Calculated properties

Task: estimate the PBE result for cubic cesium lithium molybdate.
Answer: volumetric mass density 3.22 g/cm3, decomposition energy (negative if stable) -26 meV per atom and E_coh 5.22 eV per atom

Q: What does PBE give for Ag(BF4)F [P4/n]?
A: The volumetric mass density is 3.66 g/cm3, the decomposition energy (negative if stable) is -22 meV per atom and the E_coh is 4.20 eV per atom.

Task: estimate the r2SCAN+U+rVV10 result for BMnO3 [R-3, #148].
Answer: volumetric mass density 4.16 g/cm3 and decomposition energy (negative if stable) 14 meV per atom

Task: estimate the r2SCAN+rVV10 result for ILiSnTe [P4/mmm, #123].
Answer: volumetric mass density 5.27 g/cm3, decomposition energy (negative if stable) 27 meV per atom and E_coh 3.06 eV per atom